Simulation summary

compound, symmetry, case, method, remark, result
wurtzite GaN with 4.17% Y on the cation sublattice, -, "fully relaxed, single Ga46Y2N48 SQS, single domain", DFT (LDA), not checked against measurements, "piezoelectric stress constant e33 0.94 C m⁻²; piezoelectric stress constant e31 -0.50 C m⁻²; piezoelectric stress constant e15 -0.34 C m⁻²; piezoelectric stress constant e31,f of a clamped thin film -0.77 C m⁻²"
SiO2 film on the Si(001) substrate, -, O atom (bonded to 2 Si at 1.58 to 1.81 Å with an angle of 139°; 0.0 Å from the defect's centre; 4.0 Å into the amorphous SiO2 from the interface) at an O dangling bond (backed by one Si) (charge -1; 4.0 Å into the amorphous SiO2 from the interface) in a stack, PBEsol ΔSCF on HSE06 geometries, atoms' shifts narrowly missed their lab check; one small model of the interface, "O 1s chemical shift relative to the same atom in the absence of the defect -2.30 eV; initial-state component of the O 1s CLS vs. the same atom in the defect-free cell -1.67 eV; ΔE_B^final(O 1s), screening term only, vs. the same atom without the defect -0.63 eV"
polar orthorhombic (Pca21) Hf0.5Zr0.5O2 with Sm on 6.25% of the cation sites and compensating vacancies on 1.56% of the O sites, -, "stress-free, one quasi-random Hf15Zr15Sm2O63 cell, single domain, axis 1 the long one and 3 along the polarization as counted from fluorite", r2SCAN+rVV10, not checked against measurements, "piezoelectric tensor component d33 -2.8 pm/V; piezoelectric tensor component d31 -1.9 pm/V; piezoelectric tensor component d32 -2.9 pm/V; piezoelectric tensor component d15 -2.7 pm/V; piezoelectric tensor component d24 7.5 pm/V; d33,f of a substrate-clamped film along the c axis -4.37 pm/V"
neutral Sr atom interacting with a neutral Nb atom in vacuum, -, "lowest-energy state found, with respect to the isolated atoms", scalar-relativistic r2SCAN, not checked against measurements, E_int at R = 2.2 Å 0.460 eV; E_int at R = 2.4 Å -0.520 eV; E_int at R = 2.6 Å -1.004 eV
gas-phase reaction MoOF4 + HOSiH2OSiH2OH → Mo(OSiH2OSiH2OH)(OH)F4, -, path: proton relay through the neighboring OH; second reactant: a molecular model of a pair of neighbouring silanols; surface modeled: silica, transition-state theory with Eckart tunneling on PBE0-D3(BJ)//ωB97X-D3(BJ), not checked against measurements; the direct proton transfer may be lower, log₁₀ of the second-order rate constant (cm³ molecule⁻¹ s⁻¹) in the infinite-pressure limit at 100 °C -23.2; log₁₀ of the second-order rate constant (cm³ molecule⁻¹ s⁻¹) in the infinite-pressure limit at 200 °C -21.8; log₁₀ of the second-order rate constant (cm³ molecule⁻¹ s⁻¹) in the infinite-pressure limit at 300 °C -20.9; log₁₀ of the second-order rate constant (cm³ molecule⁻¹ s⁻¹) in the infinite-pressure limit at 400 °C -20.2
cation-deficient rocksalt ZnO with 2.08% Ti and 2.08% compensating vacancies on the cation sublattice, -, "no applied stress, one SQS realization with cell contents Zn46TiO48", HSE06 on r2SCAN+rVV10 geometries, this method missed its lab check, calculated bandgap (counting any defect levels) 2.84 eV
"HCl-exposed hydroxylated wurtzite ZnO(0001) surface (initially 5.6 bridging OH per nm², 1.8 HCl per nm² adsorbed)", -, "removal of one surface atom as ZnCl2(g), simulation cell with a 1.08 nm² cross-section parallel to the surface", r2SCAN+rVV10, "not checked against measurements; a rebuilt layer, which a real surface needn't reach; an upper bound; the polar slab has an unscreened field", "ΔE_rem (minimum over sites found, any ligands supplied by the surface) 5.11 eV"
amorphous Zr2Al2O7 network, -, "reaction Al-O + HF → Al-F + H-O of one molecule with one Al-O bond, at one 1.75 Å bond between the attacked Al (bonded to 4 O) and the leaving O (bonded to 2 Al and 1 Zr, at 108° and 112° to the bond), selected for its low transition state", r2SCAN+rVV10, this method missed its lab check on reaction energies; a learned potential made the glass; other bonds change too; the search is unsure in glasses with a metal; the molecule falls apart with no barrier; the attacked bond doesn't fully break, "ΔG of reaction at 25 °C, 1 bar per gas -0.52 eV; ΔG of reaction at 400 °C, 1 bar per gas 0.06 eV; ΔG of reaction at 900 °C, 1 bar per gas 0.81 eV"
"AlN(0001), with NH2 on three in four of the top Al atoms and NH3 on the rest, carrying the product of Mo(CO)6 → Mo(CO)5* + CO", -, "reaction Mo(CO)5* + H2 → Mo(CO)5(H2) (which leaves the surface), lateral cell area 1.00 nm², under 10 Pa of gas", transition-state theory on ωB97M-V//r2SCAN+rVV10, not checked against measurements; the polar slab has an unscreened field, "log10 of the net turnover frequency in s⁻¹ at 150 °C, neglecting competing reactions -6.1; log10 of the net turnover frequency in s⁻¹ at 250 °C, neglecting competing reactions -4.1; log10 of the net turnover frequency in s⁻¹ at 350 °C, neglecting competing reactions -2.7; log10 of the net turnover frequency in s⁻¹ at 450 °C, neglecting competing reactions -1.7"
"overlayer of N atoms on C49-TiSi2(021) (Si termination, a < c < b)", -, 1.36 nm² of surface per periodic cell, rev-vdW-DF2, not checked against measurements; the surface itself rearranges, "average formation energy per adsorbed species at 9.6 per square nanometre, relative to N2 in the gas phase -1.01 eV"
amorphous In-Ga-Zn oxide (In:Ga:Zn = 1:3:6), -, "O atom (bonded to 1 Ga and 2 Zn at 1.85 to 1.94 Å) (the lower in coupling of 2 such), defect-free, quenched sample 3", LAK on r2SCAN geometries, such values missed their lab check; a learned potential made the glass, ¹⁷O QCC (C_Q) 4.86 MHz
Rh5B4, #194, relaxed using the r2SCAN functional, PBEsol + Boltzmann transport with a constant mean free path, not checked against measurements, transverse orbital magnetoresistance ratio averaged over three axes for field times mean free path of 100 T nm 2.4 %; transverse orbital magnetoresistance ratio averaged over three axes for field times mean free path of 1000 T nm 56 %; three-axis-averaged longitudinal orbital magnetoresistance at Bλ = 100 T·nm 1.2 %; three-axis-averaged longitudinal orbital magnetoresistance at Bλ = 1000 T·nm 19 %